With rev-vdW-DF2, we obtain for the band of the symmetric C-H stretch of CH3 bonded to Si (2 modes per cell) at the reacting site after the step O-H* + SiMe2(NMe2)2 → O-SiMe2(NMe2)* + HNMe2 on α-cristobalite SiO2(101) with 4.9 single silanols per nm² (1.6 nm² cell) (remark: not checked against measurements; the product may have lower forms) an infrared intensity (per cell, field normal to the surface) of 3.0 km/mol.